At the DFT (LDA) level, orthorhombic TaNb₂Au₆In₃ (Cmmm) (remark: doubtful: it includes the strain energy of another functional's geometry) shows a formation energy of -0.14 eV per atom.